Calculations on YMnO3 (P63cm) with a learned potential, quasi-harmonic to first order, on a structure that the potential relaxed and DFT didn't yield a thermal expansion along c at 300 K by a learned potential of 0.9 10⁻⁶/K.
With a learned potential, quasi-harmonic to first order, on a structure that the potential relaxed and DFT didn't, we obtain for ZnCdSi2P4 (I-4) a thermal expansion along c at 300 K by a learned potential of 0.9 10⁻⁶/K.
Calculations on SnCd2SiP4 (I-4) with a learned potential, quasi-harmonic to first order, on a structure that the potential relaxed and DFT didn't yield a thermal expansion along c at 300 K by a learned potential of 0.8 10⁻⁶/K.
Calculations on SnAlCuS4 (Imma) with a learned potential, quasi-harmonic to first order, on a structure that the potential relaxed and DFT didn't yield a thermal expansion along c at 300 K by a learned potential of 9.6 10⁻⁶/K.
Calculations on Ga2CuAsS2 (I-4m2) with a learned potential, quasi-harmonic to first order, on a structure that the potential relaxed and DFT didn't yield a thermal expansion along c at 300 K by a learned potential of 8.2 10⁻⁶/K.
With a learned potential, quasi-harmonic to first order, on a structure that the potential relaxed and DFT didn't, we obtain for AlV4C3 MAX phase (P63/mmc) a thermal expansion along c at 300 K by a learned potential of 5.8 10⁻⁶/K.
Calculations on tetragonal pentamolybdenum trisilicide (I4/mcm) with a learned potential, quasi-harmonic to first order, on a structure that the potential relaxed and DFT didn't yield a thermal expansion along c at 300 K by a learned potential of 10.4 10⁻⁶/K. Measurements on it find a linear thermal expansion coefficient of 11.5 10⁻⁶/K (D8m, single crystal, along c, 300 K).
Calculations on magnesium cyanamide (MgCN2) (R-3m) with a learned potential, quasi-harmonic to first order, on a structure that the potential relaxed and DFT didn't yield a thermal expansion along c at 300 K by a learned potential of 2.2 10⁻⁶/K.